{"compound": "InNi2Ti2(100) surface", "space_group": "P42/mnm", "method": "the study of adsorption in HSE06 (starting from r2SCAN's structures)", "HSE06 adsorption energy of N [eV]": -2.12, "HSE06 adsorption energy of O [eV]": -2.69, "E_ads(N) − E_ads(O) (HSE06) [eV]": 0.565}
{"compound": "Mo5W4(110) surface", "space_group": "I4/mmm", "method": "the study of adsorption in HSE06 (starting from r2SCAN's structures)", "HSE06 adsorption energy of N [eV]": -2.23, "HSE06 adsorption energy of O [eV]": -1.68, "E_ads(N) − E_ads(O) (HSE06) [eV]": -0.546}
{"compound": "Zn3Ba2Ge5(001) surface", "space_group": "P-4m2", "method": "the study of adsorption in HSE06 (starting from r2SCAN's structures)", "HSE06 adsorption energy of N [eV]": 0.14}
{"compound": "Nb5W3", "space_group": "Cmmm", "system": "(001) surface", "method": "the study of adsorption in HSE06 (starting from r2SCAN's structures)", "remark": "on one of two sides that nearly tie", "HSE06 adsorption energy of N [eV]": -1.95, "HSE06 adsorption energy of O [eV]": -2.27, "E_ads(N) − E_ads(O) (HSE06) [eV]": 0.326}